Simulation summary

SnCr4Se8 (space group F-43m, No. 216)
functional: r²SCAN
remark: may be too low, without LO-TO splitting
highest phonon frequency: 289 cm-1